When Sm-doped antipolar orthorhombic Pbca ZrO2 with 6.25% Sm on the cation sites and 1.56% charge-compensating O vacancies on the O sites (stress-free, one quasi-random Zr30Sm2O63 cell) is calculated with r2SCAN+rVV10, the mean Sm charge state from Bader partitioning, positive for electron loss is 2.19 e, the mean Zr charge state from Bader partitioning, positive for electron loss is 2.69 e and the mean O charge state from Bader partitioning, positive for electron loss is -1.35 e. We ran r2SCAN+rVV10 on tetragonal (P42/nmc) HfO2 with Sm on 18.8% of the cation sites and compensating vacancies on 4.69% of the O sites (stress-free, one quasi-random Hf26Sm6O61 cell) (remark: the tetragonal cell is distorted, and is tetragonal only on average; nearer to cubic than to tetragonal) and found that its mean Sm charge state from Bader partitioning, positive for electron loss is 2.21 e, its mean Hf charge state from Bader partitioning, positive for electron loss is 2.73 e and its mean O charge state from Bader partitioning, positive for electron loss is -1.38 e. We ran r2SCAN+rVV10 on Sm-doped antipolar orthorhombic Pbca Hf0.5Zr0.5O2 with 12.5% Sm on the cation sites and 3.12% charge-compensating O vacancies on the O sites (stress-free, one quasi-random Hf14Zr14Sm4O62 cell) and found that its mean Sm charge state from Bader partitioning, positive for electron loss is 2.20 e, its mean Hf charge state from Bader partitioning, positive for electron loss is 2.72 e, its mean Zr charge state from Bader partitioning, positive for electron loss is 2.68 e and its mean O charge state from Bader partitioning, positive for electron loss is -1.36 e.